compound	space group	system	functional	compression modulus [GPa]
tetragonal Pt5 Sn2	P4/mmm	-	HSE06	195
tetragonal Co1 Ir5 Si3	I4̄m2	-	PBEsol	258
Ta3Ni	Pm-3n	on the lattice of Ta3Ru	PBEsol	184
AlPt2Cu5	C2/m	-	PET-OMat-S (machine-learned potential)	159
tetragonal Cu1 Hf2 Ir1 Ti2	P4/mmm	-	PET-MAD-S 1.6 (machine-learned potential)	141
triclinic C₁₆H₄F₆P₂Se₂	P1̄	-	r2SCAN+D3(BJ)	13
Au3VSSe3	R3m	-	HSE12s	33
monoclinic C₄H₁₄F₂CoN₂O₆	P2₁/c	-	r2SCAN	25
tetragonal Bi1 V1 Zn1	I4/mmm	-	PET-MAD-S 1.6 (machine-learned potential)	86
La6Al2O	Fm-3m	-	MACE-MPA-0 (machine-learned potential)	47
orthorhombic ordered Mg₀.₅Zn₀.₂₅Hg₀.₂₅Te	Amm2	-	PET-MAD-S 1.6 (machine-learned potential)	39
rhombohedral Bi1 F6 Mo1	R3̄	-	MACE-MPA-0 (machine-learned potential)	12